DFT results

[harmonic transition-state theory on rev-vdW-DF2] MoCl5* → MoCl4* + Cl* on Mo(321) already carrying 5.4 × 10¹⁴ Al adatoms/cm², 1.11 nm² surface supercell (remark: this method missed its lab check on clean surfaces' barriers; may be too fast, as any rise to the separated fragments isn't counted): log10 of the reactive sticking probability at 300 °C = 0.0
[harmonic transition-state theory on rev-vdW-DF2] surface reaction HCOOH_ads → HCO_ads + OH_ads on Ru(0001) with a Cl precoverage of 5.9 × 10¹⁴ atoms/cm², 1.02 nm² surface supercell (remark: this method missed its lab check on clean surfaces' barriers; the barrier may be too high, as the path starts above the reactants' lowest state; any barrier to entering the layer is left out): log₁₀ of the reaction probability per gas-surface collision at 300 °C, without blocking by the layer = -5.3